Simulation summary

r2SCAN+rVV10 run on FrCu3S2 (P-3m1) finished: B_0 = 21 GPa